r2SCAN predicts that Pd2Pa3Si4 (space group No. 12) has a DOS at EF with SOC of 0.94 per eV per atom.
r2SCAN predicts that ordered NbW1.5Mo0.5 (space group No. 65) has a DOS at EF with SOC of 0.42 per eV per atom.
r2SCAN gives ordered Hf0.5Zr0.5Au2 (space group No. 123) a DOS at EF with SOC of 0.42 per eV per atom.
r2SCAN predicts that MgAg2Au6 (space group C2/m) has a DOS at EF with SOC of 0.29 per eV per atom.
r2SCAN predicts that Ag12Au3Sn (space group P4/mmm) has a DOS at EF with SOC of 0.26 per eV per atom.
r2SCAN gives FeTaZr (space group No. 38) a DOS at EF with SOC of 0.73 per eV per atom and a cohesion energy calculated with SO coupling of 5.94 eV per atom.
r2SCAN gives ZnIr2ZrLa (space group No. 119) a DOS at EF with SOC of 0.51 per eV per atom and a cohesion energy calculated with SO coupling of 5.47 eV per atom.
r2SCAN gives AlPd5Sb (space group No. 123) a DOS at EF with SOC of 0.26 per eV per atom.